First-principles data

At the GGA-PBEsol level, rhombohedral NbCo<sub>3</sub>NiAg [R3m] shows a bulk modulus K of 218 GPa.

At the PET-OMat-S (machine-learned potential) level, tetragonal TiPtAu [P4/nmm] shows a bulk modulus K of 168 GPa.

According to GGA-PBEsol, hexagonal CoCu<sub>3</sub> [P-6m2] has a bulk modulus K of 180 GPa.

According to PET-OMat-S (machine-learned potential), hexagonal TaCo<sub>6</sub>Si<sub>6</sub> [P6/mmm] has a bulk modulus K of 211 GPa.

According to MACE-MPA-0 (machine-learned potential), Ti5Ni6Al [Immm] has a bulk modulus K of 146 GPa.

At the PET-MAD-S 1.6+D3(BJ) (machine-learned potential) level, tetragonal CdZnGe<sub>2</sub>As<sub>4</sub> [I-4] shows a bulk modulus K of 65 GPa.

At the r²SCAN level, MnRh3Pt [P21/m] (remark: not the ground state) shows a bulk modulus K of 221 GPa.

According to PET-OMAD-S (machine-learned potential), InGa3AlP3As2 [C222] has a bulk modulus K of 70 GPa.

According to PET-OMAD-S (machine-learned potential), monoclinic Cu<sub>2</sub>HgSiTe<sub>3</sub>S [Cm] has a bulk modulus K of 57 GPa.

At the PET-OMAD-S (machine-learned potential) level, monoclinic Ag<sub>4</sub>SiGeS<sub>6</sub> [Cm] shows a bulk modulus K of 60 GPa.

According to SevenNet-l3i5+D3(BJ) (machine-learned potential), rhombohedral Sb<sub>2</sub>ScAlO<sub>6</sub> [R3m] has a bulk modulus K of 94 GPa.

At the GGA-PBEsol level, rhombohedral Cd<sub>4</sub>ZnSTe<sub>4</sub> [R3m] shows a bulk modulus K of 45 GPa.